First-principles data

PBEsol run on BaCoO8SSe in #8 (remark: doubtful: two programs disagree under PBEsol) finished: calculated energy band gap = 0.0 eV
r2SCAN run on ordered Lu2Zr0.5Ti1.5O7 in #166 (remark: doubtful: the cell and its end members may not have kept one structure) finished: mixing enthalpy with respect to Fd-3m Lu2Ti2O7 and Fd-3m Lu2Zr2O7 = 0.889 meV/atom
HSE06 run on BrCuHgSe in #51 finished: calculated maximum gap around the Fermi energy = 1.754 eV, calculated HOMO-LUMO gap = 1.754 eV
optB86b-vdW run on PdTaZn2 in #123, (110) surface, 10.1 Å slab finished: work function φ = 4.7 eV
r2SCAN run on AuInSe3Sn in #63 finished: lattice constant a = 4.008 Å, cell length b = 14.36 Å, unit-cell edge length c = 10.75 Å
PBEsol run on MgYPt2 in P4/mmm, (110) surface, 9.8 Å film finished: DOS within ~0.2 eV of EF = 0.361 states/eV per atom
r2SCAN run on AuSbSe3Sr in #11, La atom occupying a Sr lattice site, 1 out of 4 finished: lattice constant a = 8.353 Å, cell length b = 4.060 Å, unit-cell edge length c = 9.665 Å, average nearest-neighbor distance at the 9-coordinate dopant site = 3.177 Å, ΔV_atom/V_atom = -1.318 %
PBEsol run on In2MgRh3 in #123, (110) surface, 9.0 Å slab finished: work function φ = 4.5 eV
r2SCAN run on Zr3CN2 in P-6m2, Mo substituting for Zr (site 2 of 4), 16.7% Mo finished: DOS within ~0.4 eV of EF = 0.337 states/eV per atom
DSH run on Al3Ga2InP6 in #156, neutral Al-on-In antisite, simulation box of 48 atoms finished: calculated maximum gap around the Fermi energy = 2.333 eV, calculated HOMO-LUMO gap = 2.333 eV
r2SCAN run on Ga4TeSeS2, sheet (remark: doubtful) finished: electron affinity χ = 3.7 eV
optB88-vdW run on tantalum tetratelluride in #15, Al atom occupying a Ta lattice site, 1 out of 6 finished: calculated HOMO-LUMO gap = 0.000 eV
v2-sregTM run on Sn5Te6 in #12, (110) surface, 18.6 Å slab finished: DOS within ~0.2 eV of EF = 0.531 states/eV per atom
vdW-DF-C09 run on AlAu2Ca2, (100)-oriented film, ~15 Å thick, indexed on the ordered crystal's axes, outermost Au replaced by Hg finished: DOS within ~0.2 eV of EF = 0.566 states/eV per atom
r2SCAN+SOC run on BaMg3 in #225, (110) surface, 11.0 Å slab finished: DOS within ~0.2 eV of EF = 0.769 states/eV per atom
r2SCAN run on L12 NbRu3 in #221 finished: E_f = -0.2 eV per atom
r2SCAN run on In4GaAs3Sb2 in Cm, neutral In vacancy (site 1 of 4), 30-atom cell, from the pure elements (remark: doubtful) finished: E_f = 2.8 eV
PBEsol run on ordered Hf0.5Zr0.5Zn2, (100)-oriented film, ~8 Å slab cut parallel to {11-20} of the hexagonal parent structure, with Li occupying the outermost Zn sites finished: mean nearest-neighbour distance = 2.600 Å, thickness excluding van der Waals radii = 7.234 Å, nearest-neighbor distance between a substituted site and the rest of the film = 2.726 Å
MACE-MPA-0 (machine-learned potential) run on In2ZnZr3 in #123 finished: incompressibility = 96 GPa
HSE06 run on TiNiGe, (110) film, about 8 Å thick (on the ordered crystal's own axes), with Si for the outermost Ge finished: calculated Eg^dir = 0.441 eV
HSE06 run on GaIn2P3 in #25, Sb atom occupying a P lattice site (site 4 of 4), 1 out of 12 finished: calculated maximum gap around the Fermi energy = 1.182 eV, calculated HOMO-LUMO gap = 1.182 eV
r2SCAN run on As7Cu9La2Mn3 in #174 (remark: not the ground state) finished: DOS within ~0.4 eV of EF = 0.230 states/eV per atom, near-EF spin polarization = -6.78 %, maximum site-projected spin moment = 4.097 μ_B
HSE06 run on RhRu5Ta6, (100)-oriented film, ~12 Å slab cut parallel to {110} of the tetragonal parent structure, with Mn occupying the outermost Ru sites finished: net magnetic moment μ = 0.5 μB/atom
LDA run on Cd4HgSeTe4 in I-4 (remark: doubtful: it includes the strain energy of another functional's geometry) finished: E_f = -0.3 eV per atom